crystal	theory	remark	result
pyrochlore gadolinium stannate (110)/tetragonal zirconia(100) junction	r2SCAN+rVV10 with HSE06 band edges	4f levels left out	hole barrier from the film into the substrate -0.26 eV; electron barrier from the substrate into the film -1.40 eV
hexagonal cadmium selenide (11-20)/monoclinic HZO(001) [ferroelectric hafnia (100)] junction	r2SCAN+rVV10 with HSE06 band edges	-	hole barrier from the film into the substrate 2.24 eV; electron barrier from the substrate into the film -2.02 eV
ZnMgTe (Zn fraction 0.9375)/ZnCdSe (Zn fraction 0.0625) heterojunction on ZnSe0.1875Te0.8125(001)	HSE06+SOC	-	electron barrier from the first layer into the second layer -1.401 eV; hole barrier from the first layer into the second layer 0.788 eV; theoretical Eg(first layer) 2.006 eV; theoretical Eg(second layer) 1.393 eV
rhombohedral bismuth selenide (0001)/rhombohedral barium hexafluorogermanate (11-20) junction	r2SCAN+rVV10 with HSE06 band edges	-	hole barrier from the film into the substrate 4.89 eV
2D heterostructure molybdenum trioxide/tungsten diselenide	HSE06 with r2SCAN's spin-orbit shift	unreliable, as it has next to no gap	theoretical Eg(bottom layer) 1.720 eV; theoretical Eg(top layer) 3.037 eV
P21/c SrNb2O6(010) on F-43m GaP(110)	r2SCAN+rVV10	-	work per unit area to separate the interface into two free surfaces 0.58 J/m²; shortest nearest-neighbour distance across the interface 1.99 Å; interfacial dipole -1.15 eV
hexagonal tantalum diboride (0001)/trigonal lanthanum oxyselenide (0001) interface	r2SCAN+rVV10 with HSE06 band edges	this method failed a lab check: a barrier's change between two metals on one substrate	electron barrier height 1.02 eV; hole barrier height 2.24 eV
ZrSi2-type hafnium digermanide (010)/tetragonal InGaSb2(100) [zincblende (110)] interface	r2SCAN+rVV10 with HSE06 band edges	this method failed a lab check: a barrier's change between two metals on one substrate	electron barrier height 0.04 eV; hole barrier height 0.08 eV